Simulation summary

Compound  Space group  System  Functional  Remark  Result
3C-CSi  -  Zn_C defect, defect charge +4, off-center Zn resembling an interstitial next to a vacancy, scattering by free carriers excluded, 1e20 defects per cm³  r2SCAN + T-matrix and Boltzmann transport  this method missed its lab check on dopants that give free carriers; the defect's scattering is probably a little low  mean phonon-defect scattering rate τ⁻¹ at 2 THz from the force-constant perturbation VK alone 0.49 ns⁻¹; mean phonon-defect scattering rate τ⁻¹ at 3 THz from the force-constant perturbation VK alone 3.4 ns⁻¹; mean phonon-defect scattering rate τ⁻¹ at 4 THz from the force-constant perturbation VK alone 19 ns⁻¹; mean phonon-defect scattering rate τ⁻¹ at 6 THz from the force-constant perturbation VK alone 290 ns⁻¹; mean phonon-defect scattering rate τ⁻¹ at 8 THz from the force-constant perturbation VK alone 170 ns⁻¹; mean phonon-defect scattering rate τ⁻¹ at 12 THz from the force-constant perturbation VK alone 140 ns⁻¹
corundum-type Ga2O3  -  P_Ga defect, +2 charge state, 1 × 10²⁰ defects per cm³, excluding phonon scattering by free carriers  HSE06 (partly with r2SCAN force constants) + T-matrix and Boltzmann transport  the same calculation in r2SCAN missed its lab check on dopants that give free carriers; the defect's scattering is probably a little low  mean phonon-defect scattering rate τ⁻¹ at 1.5 THz from the force-constant perturbation VK alone 0.88 ns⁻¹; mean phonon-defect scattering rate τ⁻¹ at 2 THz from the force-constant perturbation VK alone 4.0 ns⁻¹; mean phonon-defect scattering rate τ⁻¹ at 3 THz from the force-constant perturbation VK alone 69 ns⁻¹; mean phonon-defect scattering rate τ⁻¹ at 4 THz from the force-constant perturbation VK alone 82 ns⁻¹; mean phonon-defect scattering rate τ⁻¹ at 6 THz from the force-constant perturbation VK alone 74 ns⁻¹; mean phonon-defect scattering rate τ⁻¹ at 8 THz from the force-constant perturbation VK alone 100 ns⁻¹
w-AlN  -  H_N defect, +2 charge state, 1 × 10²⁰ defects per cm³, excluding phonon scattering by free carriers  PBEsol (partly with r2SCAN force constants) + T-matrix and Boltzmann transport  the same calculation in r2SCAN missed its lab check on dopants that give free carriers; the defect's scattering is probably a little low  mean phonon-defect scattering rate τ⁻¹ at 2 THz from the force-constant perturbation VK alone 0.62 ns⁻¹; mean phonon-defect scattering rate τ⁻¹ at 3 THz from the force-constant perturbation VK alone 6.4 ns⁻¹; mean phonon-defect scattering rate τ⁻¹ at 4 THz from the force-constant perturbation VK alone 100 ns⁻¹; mean phonon-defect scattering rate τ⁻¹ at 6 THz from the force-constant perturbation VK alone 140 ns⁻¹; mean phonon-defect scattering rate τ⁻¹ at 8 THz from the force-constant perturbation VK alone 120 ns⁻¹; mean phonon-defect scattering rate τ⁻¹ at 12 THz from the force-constant perturbation VK alone 100 ns⁻¹
C  Fd-3m  Fe_i defect, defect conc. 1E20/cm³, zero charge, 2 unpaired e⁻  PBEsol (partly with r2SCAN force constants) + T-matrix and Boltzmann transport  the same calculation in r2SCAN missed its lab check; leaves out scattering by the defect's spin or reorientation; from a small supercell, whose images affect the defect strongly  mean phonon-defect scattering rate τ⁻¹ at 4 THz from the force-constant perturbation VK alone 1.9 ns⁻¹; mean phonon-defect scattering rate τ⁻¹ at 6 THz from the force-constant perturbation VK alone 13 ns⁻¹; mean phonon-defect scattering rate τ⁻¹ at 8 THz from the force-constant perturbation VK alone 66 ns⁻¹; mean phonon-defect scattering rate τ⁻¹ at 12 THz from the force-constant perturbation VK alone 270 ns⁻¹; mean phonon-defect scattering rate τ⁻¹ at 16 THz from the force-constant perturbation VK alone 210 ns⁻¹; mean phonon-defect scattering rate τ⁻¹ at 24 THz from the force-constant perturbation VK alone 190 ns⁻¹
alpha-Al2O3  R-3c  P on O's site, charge +5, P relaxed off the site, like an interstitial beside a vacancy, no free-carrier scattering, 1e20 defects/cm³  PBEsol (partly with r2SCAN force constants) + T-matrix and Boltzmann transport  the same calculation in r2SCAN missed its lab check on dopants that give free carriers; the defect's scattering is probably a little low  mean phonon-defect scattering rate τ⁻¹ at 2 THz from the force-constant perturbation VK alone 5.5 ns⁻¹; mean phonon-defect scattering rate τ⁻¹ at 3 THz from the force-constant perturbation VK alone 36 ns⁻¹; mean phonon-defect scattering rate τ⁻¹ at 4 THz from the force-constant perturbation VK alone 290 ns⁻¹; mean phonon-defect scattering rate τ⁻¹ at 6 THz from the force-constant perturbation VK alone 350 ns⁻¹; mean phonon-defect scattering rate τ⁻¹ at 8 THz from the force-constant perturbation VK alone 320 ns⁻¹; mean phonon-defect scattering rate τ⁻¹ at 12 THz from the force-constant perturbation VK alone 320 ns⁻¹